First-principles data

compound	symmetry	case	method	remark	result
w-GaN:Sc with Sc at 33.3% of cation sites	-	(0001) layer biaxially strained by -3%, one quasi-random Ga32Sc16N48 structure, one polar domain	DFT-LDA	not checked against measurements	stiffness coefficient C11 311 GPa; stiffness coefficient C12 168 GPa; stiffness coefficient C13 142 GPa; stiffness coefficient C33 313 GPa; stiffness coefficient C44 58 GPa
gaseous Hf(NMe2)(OH)2	-	name: (dimethylamido)dihydroxohafnium	ωB97X-D3(BJ)	-	Hf-N internuclear distance 2.029 Å; r(Hf-O) (center to ligand) 1.940 Å; N–Hf–O interatomic angle 115 °; angle O-Hf-O 130 °
polar o-HfO2 with 3.12% of the cations replaced by Ba and 1.56% of the O sites left vacant as compensation	-	(001) layer strained biaxially by 0%, random alloy modelled by a single Hf31BaO63 SQS, no domain walls, long axis as 1 and polarization direction as 3, fluorite taken as the nonpolar reference	DFT (PBEsol)	not checked against measurements	stiffness coefficient C44 88 GPa; stiffness coefficient C55 85 GPa; stiffness coefficient C66 119 GPa
w-AlN:Yb with Yb at 4.17% of cation sites	-	zero stress, single Al46Yb2N48 SQS, homogeneous polarization switching via the nonpolar h-BN-like phase	DFT-LDA	not checked against measurements	barrier height for polarization switching 184.6 meV per formula unit; energy difference between the reversed and initial states at fixed dopant positions 0.0 meV per formula unit; spontaneous polarization P_s (half the switched charge along c) 132.8 μC cm⁻²
ordered Ge0.25Si0.75	P-4m2	substitutional rhodium on the germanium site (RhGe), alloy with ordered site occupancies	r2SCAN meta-GGA	may be far off, from a poor partition	Q_Bader(Rh), q = +1 -1.35 e; Q_Bader(Rh), q = 0 -1.38 e; Q_Bader(Rh), q = -1 -1.42 e
Sb-substituted 3C-SiC (F-43m, 1.56% of the C sublattice, dopant concentration 7.6×10²⁰ cm⁻³)	-	periodically repeated neutral dopants, lattice constants fixed at the undoped r2SCAN values, no SOC	HSE06 on r²SCAN geometries	not checked against measurements	Fermi level relative to the conduction band minimum in the rigid-band model of the undoped host with the same number of electrons 0.431 eV; rigid-band DOS at E_F of the host at the same n-type carrier concentration 2.8e+21 per eV per cm³
Si(100) (2×1) surface with two H per dimer, one on each dimer atom	-	reaction Si-H* + SiH3(NiPr2) → Si-SiH3* + HNiPr2 (ligand exchange on a hydrogen-ended surface), 1.18 nm² supercell	RPBE//r²SCAN+rVV10	not checked against measurements	transition-state energy relative to the adsorbed state 1.21 eV; transition-state energy relative to the separated reactants 1.52 eV; E_b,rev referenced to the adsorbed products 1.25 eV; maximum uphill energy along the full pathway through desorption, from any state to any later one 1.52 eV
α-cristobalite SiO2(101) with 4.9 single silanols per nm²	-	reaction O-AlMe2* + NH2 → O-AlMe(CH2)* + NH3 (hydrogen abstraction by a radical; following O-H* + AlMe3 → O-AlMe2* + CH4; the grafted Al is bonded to one O and one OH of the surface), 1.63 nm² cell	r²SCAN+rVV10	-	E_HOMO − E_vac of the slab before the reaction step -6.67 eV; lowest unoccupied orbital energy of the unreacted slab on the vacuum scale -1.56 eV; surface-normal dipole of the simulation cell at the TS minus that of the surface before reaction (positive outwards) 0.29 e Å
a-In–Ga–Zn–O with cation ratio In:Ga:Zn = 2:1:1	-	O atom (of a hydroxyl; neighbours Zn at 1.99 Å (which has 4 O), In at 2.23 Å (6 O), In at 2.35 Å (7 O); H at 0.969 Å; 0.97 Å from the defect) at interstitial H (charge -1; as a hydroxyl; nearest metals Zn at 2.3 Å, In at 2.6 Å, In at 2.7 Å, In at 3.0 Å and In at 3.0 Å)	LAK ΔSCF on r²SCAN geometries	a learned potential made the glass; it may ionize in a larger cell; metals trap two of the electrons, and in HSE06 such forms are almost never as stable as charge +1; without the cell's charged background, about 0.2 eV higher per unit of positive charge	O 1s core-level binding energy shift relative to the O average in the defect-free film 1.88 eV
gaseous B(OH)	-	name: hydroxoboron	binary-encounter-Bethe (BEB) theory on Hartree-Fock orbitals with an ωB97M-V threshold	not checked against measurements	total electron-impact ionization cross section at 70 eV 3.62 Å²; total electron-impact ionization cross section at 100 eV 3.56 Å²; total electron-impact ionization cross section at 200 eV 2.89 Å²; total electron-impact ionization cross section at 500 eV 1.74 Å²; total electron-impact ionization cross section at 1000 eV 1.07 Å²
CH3N(C)CH3 on the Al/Rh-terminated (110) surface of RhAl	-	-	optB88-vdW//rev-vdW-DF2	the same calculation in rev-vdW-DF2 missed its lab check	formation energy E_f with respect to gaseous CH4, NH3 and H2 2.79 eV
gas-phase dissociative electron attachment e⁻ + TiCl3(NEtMe) → TiCl2(NEtMe) + Cl⁻	-	-	B2GP-PLYP-D3(BJ)//ωB97X-D3(BJ)	not checked against measurements	0 K thermochemical limit for the reaction 0.86 eV
4-layer stack of GaS in AbbA BccB AbbA BccB stacking	-	stacking sequence read from the bottom up, capital letters denote anions	optB86b-vdW	not checked against measurements	lattice parameter fixed to that of the isolated monolayer 3.592 Å; layer-layer binding energy per vdW interface 19.26 meV Å⁻²; electrostatic potential step Δφ across the slab (vacuum above minus below) -15.8 mV; out-of-plane 2D polarisation (positive upwards) -0.140 pC/m
Mo(110)-(2×1)-O (θ = 1/2, 3-fold hollow sites)	-	C atom (in CH3O; bonded to 3 H and O) of reacted SiMe3(OMe) (split into C3H9Si (on O) and CH3O (on Mo)), areal coverage of 0.89 per square nanometer	r²SCAN ΔSCF on r²SCAN+rVV10 geometries	its lab check passed, but had no case like this; other products may be lower	C 1s XPS peak position on a Fermi-referenced binding-energy scale calibrated with one measured line 286.18 eV
(21-30)-oriented 180° domain wall in GaN with the wurtzite structure	-	IDB* wall with one kink per 2.5 unit cells, moving by kink propagation, +1% biaxial strain in the basal plane	HSE06 on r²SCAN+rVV10 geometries	not checked against measurements; small changes of the gap are unreliable	calculated E_gap (of a single domain, on the supercell's k-mesh) 3.1 eV; calculated E_gap (with the walls, on the supercell's k-mesh) 3.1 eV; valence-band edge shift with respect to the single domain 0.05 eV; change in conduction band minimum from the single-domain value 0.02 eV
bare C54-TiSi2(001)	-	tetrakis(dimethylamido)hafnium adsorbed on a full inhibitor layer of butanal (bound by butanal → C4H7O* + H*; 3.8 per nm²), 1.57 nm² cell, gas at 10 Pa	transition-state theory on optB88-vdW//r²SCAN+rVV10	not checked against measurements; the inhibitors move aside, over an unknown barrier; the slab has a lower form; with estimated vibrations	log10(θ) at adsorption-desorption equilibrium for the intact molecule, 250 °C, reactions ignored -3.6